First-principles data

LuSiO3 (P41212) | r2SCAN meta-GGA | bulk modulus K 164 GPa
Al3O4(OH) (C2) | r2SCAN meta-GGA | bulk modulus K 211 GPa
CaGa4O7 (C2/c) | r2SCAN meta-GGA | bulk modulus K 114 GPa
Y4Si3 (I-43d) | r2SCAN+rVV10 | bulk modulus K 75 GPa
LaB2C (Pmma) | r2SCAN meta-GGA | bulk modulus K 138 GPa
AlTeI (Pnma) | r2SCAN meta-GGA | bulk modulus K 12 GPa
calcium cadmium selenide CaCdSe2 (P3m1) | r2SCAN+rVV10 | bulk modulus K 47 GPa
Sc-Zr-Re-Os compound Sc2ZrRe3Os2 (R-3m) | r2SCAN meta-GGA | bulk modulus K 230 GPa
Ba2Ac3As2S3 (I4/mmm) | r2SCAN meta-GGA | bulk modulus K 57 GPa
SnTa2SeS4 (P21/c) | r2SCAN+rVV10 | bulk modulus K 44 GPa
magnesium nickel arsenide Mg6Ni16As7 (Fm-3m) | r2SCAN meta-GGA | bulk modulus K 151 GPa
titanium oxide Ti6O7 (P3121) | r2SCAN meta-GGA | bulk modulus K 213 GPa
platinum chromium oxide PtCr2O6 (P42/mnm) | r2SCAN meta-GGA | bulk modulus K 256 GPa
K2BaHgTe2 (P-3m1) | r2SCAN+rVV10 | bulk modulus K 22 GPa
WSi2O6 (Pbcn) | r2SCAN+U | bulk modulus K 124 GPa
Cu5AuGa2Al4O12 (P2/m) | r2SCAN meta-GGA | bulk modulus K 184 GPa
iron nickel antimonide FeNiSb6 (Pn-3) | r2SCAN meta-GGA | bulk modulus K 89 GPa
Cs2HgSiTe4 (C2) | r2SCAN+rVV10 | bulk modulus K 13 GPa
La2BC (C2/m) | r2SCAN meta-GGA | bulk modulus K 36 GPa
BaLaPt4 (F-43m) | r2SCAN meta-GGA | bulk modulus K 135 GPa
molybdenum monoarsenide (P-6m2) | r2SCAN meta-GGA | bulk modulus K 196 GPa
Sc3Hf5N8 (R-3m) | r2SCAN meta-GGA | bulk modulus K 254 GPa
K-Ni-Zn-Ga compound KNiZnGa4 (P4/mmm) | r2SCAN meta-GGA | bulk modulus K 45 GPa
Cu2Cd5InS8 (P-42m) | r2SCAN meta-GGA | bulk modulus K 65 GPa
lutetium aluminum carbide LuAl3C3 (R3m) | r2SCAN meta-GGA | bulk modulus K 170 GPa
Pd4Ag4Au (I4/mmm) | r2SCAN meta-GGA | bulk modulus K 142 GPa
GaAl3Te6 (Pm) | r2SCAN+rVV10 | bulk modulus K 17 GPa
RbGa2TiSbO8 (P42/m) | r2SCAN meta-GGA | bulk modulus K 142 GPa
lanthanum thorium vanadium oxide La3ThV4O12 (Pm) | r2SCAN meta-GGA | bulk modulus K 174 GPa
vanadium tungsten antimonide VW4Sb (P4/nmm) | r2SCAN meta-GGA | bulk modulus K 113 GPa
Tb5ZrN6 (P63/mmc) | r2SCAN meta-GGA | bulk modulus K 184 GPa
calcium aluminum selenide CaAl2Se4 (P-3m1) | r2SCAN+rVV10 | bulk modulus K 35 GPa